Simulation summary

Calculations on the aqueous cleavage of the Si-N bond of SiF3-N(CH3)SiH3 (a cluster model of SiCN) by water (3 further explicit waters, in pure water, associative path) with ωB97M-V/SMD//B3LYP-D4 (remark: this method missed its lab check; the change with temperature is unreliable; ωB97M-V's Si-N barriers are far below those from measured etch rates) yield a ΔG‡ at 80 °C (maximum rise in G from the reactants or any prior minimum) of 50.1 kJ/mol, a decadic logarithm of the Eyring–Polanyi rate per bond in s⁻¹ at 80 °C in neat water of 5.5, a ΔG‡ at 160 °C (maximum rise in G from the reactants or any prior minimum) of 63.6 kJ/mol and a decadic logarithm of the Eyring–Polanyi rate per bond in s⁻¹ at 160 °C in neat water of 5.3.

With ωB97M-V/SMD//B3LYP-D4, we obtain for SiGe etching by aqueous HF₂⁻ plus NH₄⁺ (cluster Si(GeH₃)₂(OH)-GeH₃, Si-Ge bond broken) (associative reaction path, 1 M etchant as a preformed complex, 3 added explicit waters) (remark: this method missed its lab check; ωB97M-V's barriers for Ge and SiGe are far above those from measured etch rates) a contribution of the gas-phase electronic energy to Δ‡G at T = 25 °C of -12.8 kJ/mol, an implicit-solvent correction to the activation free energy at 25 °C of 4.7 kJ/mol, a vibrational zero-point term in the activation Gibbs energy at T = 25 °C of 10.0 kJ/mol, a thermal enthalpy contribution to ΔG‡ at 25 °C of -2.4 kJ/mol and an entropy correction (-TΔS) to the Gibbs activation energy at 25 °C of 60.1 kJ/mol.

Calculations on the complex formed by a Mg dopant on a Ga site and a S dopant on an O site (Mg_Ga–S_O) in beta-Ga₂O₃ (C2/m) (charge 0, spin 1/2, on the O site with 3 Ga at a mean 1.91 Å and the Ga site with 6 O at a mean 2.00 Å, about C1 symmetry, nucleus: O with 3 Ga at 1.86 to 2.03 Å and 1 Mg at 2.14 Å, 2.98 Å from the atom with the most spin) with DD-PBE0 on HSE06 geometries (remark: this charge is never the stable one) yield a ¹⁷O hyperfine coupling (A_xx + A_yy + A_zz)/3 of -8.61 MHz, an electron–nuclear dipolar coupling constant T for ¹⁷O (A∥ = A_iso + 2T) of -3.17 MHz and a spin density integrated over the atom's Voronoi cell of 0.018 electrons.

With r2SCAN meta-GGA, we obtain for interstitially incorporated Mg in amorphous Ni₅₀Zr₅₀ (starting positions at the largest voids, after relaxation, mean over sites) (remark: a learned potential made the glass) a Bader effective charge of Mg at its stable site, positive for electron loss of 1.47 e, a Bader atomic volume of Mg in the relaxed resting position of 6.2 Å^3, an atomic magnetic moment of Mg at a local energy minimum of 0 μ_B and a nearest-neighbour distance from Mg at its equilibrium position of 2.55 Å.

Calculations on Si-substituted Pbca Hf₀.₇₅Zr₀.₂₅O₂ (antipolar orthorhombic), Si/(all cations) = 3.12% (0 GPa, Hf₂₃Zr₈SiO₆₄ quasirandom supercell, single configuration) with r2SCAN meta-GGA (remark: not checked against measurements) yield an energy difference from the polar Pca2_1 phase, E − E(Pca2_1) of -1.1 meV per formula unit.

With r2SCAN meta-GGA, we obtain for an In atom (bonded to 6 O; 3.70 Å from the defect) at interstitial H (charge -1; as a hydroxyl; nearest metals Zn at 2.5 Å, Zn at 2.7 Å, In at 2.7 Å, In at 3.0 Å and In at 3.0 Å) in In-Zn-O in the amorphous phase (In:Zn at. ratio 2:1) (remark: such values missed their lab check, which had only other elements; a learned potential made the glass; the structure isn't a minimum in HSE06; it may ionize in a larger cell; metals trap two of the electrons, and in HSE06 such forms are almost never as stable as charge +1; includes a lasting rearrangement of the glass; the sign means little, as η is near 1) an indium-115 quadrupolar coupling C_Q of -131 MHz and an asymmetry η_Q of the quadrupole coupling tensor of 0.99.

Calculations on the complex formed by a Cd dopant on a Ga site and Li in an interstitial position (Cd_Ga–Liᵢ) in wurtzite GaN (most favourable atomic arrangement for each defect charge) with DD-r²SCAN (remark: not checked against measurements) yield a (0/+) level relative to the valence band maximum of 0.31 eV, a rate of change with pressure of E_T − E_V for the (+1/0) level of -3 meV/GPa and a pressure derivative of the (+1/0) level depth below the conduction-band minimum of 40 meV/GPa.

Calculations on a Ga atom (bonded to 5 O; 3.90 Å from the defect) at an O vacancy holding one H (charge -1; as H on metal; the missing O was bonded to 3 Ga; nearest metals Ga at 1.9 Å, Ga at 2.1 Å, Ga at 2.2 Å, Ga at 3.2 Å and Ga at 3.3 Å) in In-Ga-O in the amorphous phase (In:Ga at. ratio 1:5) with r2SCAN meta-GGA (remark: such values missed their lab check; a learned potential made the glass; metals trap two of the electrons, and in HSE06 such forms are almost never as stable as charge +1) yield a ⁷¹Ga quadrupole coupling constant (C_Q) of 13.0 MHz and an asymmetry η_Q of the quadrupole coupling tensor of 0.56.